Calculated properties

DFT-r2SCAN predicts that B bound to the V vacancy in V2N (P-31m) (remark: not checked against measurements; the lowest interstitial has a host atom off its site, which may take a high barrier to reach; in the undisturbed crystal it would dissolve less, bind to vacancies more strongly and perhaps move faster) has a base-10 logarithm of the number of vacancies per host atom needed to bind half of the boron atoms at 100 °C of -4.9, a base-10 logarithm of the number of vacancies per host atom needed to bind half of the boron atoms at 400 °C of -3.1 and a base-10 logarithm of the number of vacancies per host atom needed to bind half of the boron atoms at 800 °C of -2.3.

RPBE on rescaled r2SCAN geometries predicts that the V_C–B complex in HfC (Fm-3m) (remark: not checked against measurements) has a base-10 logarithm of the number of vacancies per host atom needed to bind half of the boron atoms at 100 °C of -35.8, a base-10 logarithm of the number of vacancies per host atom needed to bind half of the boron atoms at 400 °C of -19.6 and a base-10 logarithm of the number of vacancies per host atom needed to bind half of the boron atoms at 800 °C of -12.2.

DFT-r2SCAN gives B trapped at a vacancy of Si in Ni2Si (Pnma) (remark: not checked against measurements) a base-10 logarithm of the number of vacancies per host atom needed to bind half of the boron atoms at 100 °C of -40.9, a base-10 logarithm of the number of vacancies per host atom needed to bind half of the boron atoms at 400 °C of -23.0 and a base-10 logarithm of the number of vacancies per host atom needed to bind half of the boron atoms at 800 °C of -14.7.

RPBE on rescaled r2SCAN geometries predicts that the V_Si–B complex in TaSi2 (P6222) (remark: not checked against measurements) has a base-10 logarithm of the number of vacancies per host atom needed to bind half of the boron atoms at 100 °C of -29.3, a base-10 logarithm of the number of vacancies per host atom needed to bind half of the boron atoms at 400 °C of -16.8 and a base-10 logarithm of the number of vacancies per host atom needed to bind half of the boron atoms at 800 °C of -11.1.